Calculated properties

When CoGaNb₄ (No. 124) is calculated with r2SCAN, the average atomic basin volume of niobium from Bader analysis is 16.6 Å³, the average atomic basin volume of cobalt from Bader analysis is 14.6 Å³ and the average atomic basin volume of gallium from Bader analysis is 17.1 Å³. When Mg₆Pd₅Sn (No. 71) is calculated with r2SCAN, the D(E_F) is 0.32 per eV per atom. When the 119Sn Mössbauer parameters of Au₂BaSe₄Sn (No. 20) is calculated with r2SCAN+rVV10, the Sn IS vs. CaSnO₃ or SnO₂ is 1.79 mm/s, the Sn quadrupole splitting is -0.11 mm/s, the EFG V_zz (Sn) is 1.21 ×10²¹ V/m² and the asymmetry parameter of the electric field gradient at Sn is 0.96. When NaGdTiO4 (P4/nmm) is calculated with r2SCAN, the volume per atom is 12.5 Å³ per atom. We ran r2SCAN on AgAuPt₂ (No. 166) and found that its unscreened Drude plasma frequency ħω_p is 6.95 eV, its lowest principal unscreened plasma frequency is 5.55 eV, its energy of the lowest plasmon mode is 23.98 eV, its plasmonic quality factor −ε_1/ε_2 at 633 nm is 0.56, its solar absorptance at zero transmittance is 30 % and its visible transmittance T_vis at a film thickness of 10 nm is 26 %. We ran r2SCAN on Ba₈Cr₃N₈ (No. 12) and found that its average QTAIM charge of Ba is 1.30 e, its average QTAIM charge of Cr is 0.79 e and its average QTAIM charge of N is -1.59 e. We ran r2SCAN on Rh₃Sr₂Zn (No. 166) and found that its EFG V_zz (Sr) is -0.06 ×10²¹ V/m², its asymmetry parameter of the electric field gradient at Sr is 0.00, its Sr quadrupolar coupling constant C_Q (absolute value) is 0.421 MHz, its highest pure quadrupole resonance frequency of strontium is 0.070 MHz, its EFG V_zz (Rh) is -7.11 ×10²¹ V/m² and its asymmetry parameter of the electric field gradient at Rh is 0.14. We ran r2SCAN on Al₃MnNi₄ (No. 166) and found that its elastic shear modulus is 60.8 GPa, its Young's modulus of elasticity is 163 GPa, its lateral contraction ratio ν is 0.34, its volumetric mass density is 6.49 g/cm3, its bulk modulus of elasticity is 170 GPa and its A_U is 7.3. We ran r2SCAN on AgCuF₈Pd₂ (No. 2) and found that its volume per atom is 13.3 Å³ per atom. We ran r2SCAN on CuHfP₂ (No. 129) and found that its average QTAIM charge of Hf is 1.81 e, its average QTAIM charge of Cu is 0.19 e and its average QTAIM charge of P is -1.00 e. We ran r2SCAN shifted to the HSE06 gap on Pa₂S₅ (No. 15) and found that its computed absorption onset energy minus bandgap is 0.11 eV, its direct absorption edge (α = 10 μm⁻¹) is 1.71 eV, its absorption coefficient at 589 nm from direct transitions is 25 per μm and its ideal PCE at 0.5 μm absorber thickness (direct transitions only) is 28.7 %. When CaN₄P₂ (No. 9) is calculated with r2SCAN, the m_n* at 12° to the bc-plane normal is 0.63 mₑ, the electron effective mass along the b axis is 1.2 mₑ and the electron m* at 12° relative to the c axis is 2.7 mₑ. We ran r2SCAN+rVV10 on F₅Hg₂Si (No. 8) and found that its elastic shear modulus is 6.3 GPa, its Young's modulus of elasticity is 17.4 GPa, its lateral contraction ratio ν is 0.37, its volumetric mass density is 6.27 g/cm3, its bulk modulus of elasticity is 17.3 GPa and its A_U is 7.0. We ran r2SCAN+rVV10 on Sb₃Y₃Zr₂ (No. 193) and found that its volume-normalized absorption cross section of a small nanosphere in water (400–700 nm) is 17 μm²/μm³ and its volume-normalized absorption cross section of a small nanosphere in water (700–1350 nm) is 6.9 μm²/μm³. We ran r2SCAN on Ba₂Cu₃F₁₀ (No. 12) and found that its DOS effective mass m_d* of the conduction band is 11 mₑ, its 300 K effective density of conduction-band states N_C is 8.8e+20 cm⁻³, its E(next same-spin CB) − E(lowest CB) is 0.16 eV, its energy distance to the bottom of the conduction band of opposite spin is 3.73 eV, its hole effective mass is 2.1 mₑ and its hole DOS mass m_dh is 2.6 mₑ. When C₄H₁₂ORe (No. 15) is calculated with r2SCAN+rVV10, the average QTAIM charge of Re is 1.98 e, the average QTAIM charge of H is 0.03 e, the average QTAIM charge of C is -0.37 e and the average QTAIM charge of O is -0.90 e. We ran r2SCAN on PtRhZn (No. 6) and found that its average QTAIM charge of Rh is -0.16 e, its average QTAIM charge of Pt is -0.42 e and its average QTAIM charge of Zn is 0.58 e. We ran r2SCAN+U+rVV10 on Cl₆Na₂TiTl (No. 1) and found that its magnetic moment at the Ti site is 0.84 μ_B. When C₃Ga₃Mo₂Ta₄ (No. 15) is calculated with r2SCAN, the average QTAIM charge of Ta is 1.42 e, the average QTAIM charge of Mo is 0.74 e, the average QTAIM charge of Ga is -0.54 e and the average QTAIM charge of C is -1.84 e. When La₂MgMnO₆ (No. 148) is calculated with r2SCAN+U, the average QTAIM charge of La is 2.15 e, the average QTAIM charge of Mg is 1.75 e, the average QTAIM charge of Mn is 2.00 e and the average QTAIM charge of O is -1.34 e. We ran r2SCAN on AlLaMgPt₂ (No. 119) and found that its average atomic basin volume of lanthanum from Bader analysis is 21.6 Å³, its average atomic basin volume of magnesium from Bader analysis is 5.7 Å³, its average atomic basin volume of platinum from Bader analysis is 32.7 Å³ and its average atomic basin volume of aluminum from Bader analysis is 9.0 Å³. We ran r2SCAN+U on HgK₂O₁₂Pu₃ (No. 2) and found that its heat of formation is -2.14 eV per atom. When Mn7CrO16 (P2/m) is calculated with r2SCAN+U, the m_n* at 5° to the bc-plane normal is 4.5 mₑ, the electron m* at 5° relative to the c axis is 9.9 mₑ and the electron effective mass along the b axis is 22 mₑ. When FeGeS (P21/c) is calculated with r2SCAN, the Pugh's ductility index (B/G) is 1.20, the v_l is 6.85 km s⁻¹, the transverse acoustic velocity is 4.30 km s⁻¹, the average elastic wave velocity v_m is 4.74 km s⁻¹, the θ_Debye is 585 K and the minimum lattice thermal conductivity is 1.5 W/m·K. When InRb₅S₄ (No. 11) is calculated with r2SCAN+rVV10, the heat of formation is -1.24 eV per atom. We ran r2SCAN on YSc2GaC (P4/mmm) and found that its 4d-projected local density of states at the Fermi level per eV per yttrium atom is 0.11, its 3d-projected local density of states at the Fermi level per eV per scandium atom is 0.16, its 4s-projected local density of states at the Fermi level per eV per gallium atom is 0.001, its 4p-projected local density of states at the Fermi level per eV per gallium atom is 0.048 and its 2p-projected local density of states at the Fermi level per eV per carbon atom is 0.005. When Bi2Se (P-3m1) is calculated with r2SCAN+rVV10, the average atomic basin volume of bismuth from Bader analysis is 30.8 Å³ and the average atomic basin volume of selenium from Bader analysis is 31.4 Å³. When Co₃GeNb₂ (No. 194) is calculated with r2SCAN, the D(E_F) is 0.63 per eV per atom. We ran r2SCAN+rVV10 shifted to the HSE06 gap on AsCsLi₂ (No. 59) and found that its long-wavelength refractive index is 2.41, its ε_∞ is 5.80, its refractive index n (λ = 589 nm) is 2.86, its Δn (long-wavelength limit) is 0.132, its birefringence (λ = 589 nm) is 0.362 and its direct absorption edge (α = 1 μm⁻¹) is 2.01 eV. When CeH₆IrNa (No. 216) is calculated with r2SCAN, the heat of formation is -0.56 eV per atom. We ran r2SCAN on As₂AuSb (No. 12) and found that its plasma energy ħω_p is 6.91 eV, its rms band velocity at the Fermi level is 12.2 ×10⁵ m/s, its ρ·λ is 13.0 ×10⁻¹⁶ Ω m², its minimum plasma energy ħω_p is 5.92 eV, its largest principal plasma frequency is 8.38 eV and its figure of merit ρλ along the optimal transport axis is 9.08 ×10⁻¹⁶ Ω m². We ran r2SCAN on As₄Ba₃Pd₄ (No. 12) and found that its single-crystal elastic constant C46 is 4.7 GPa.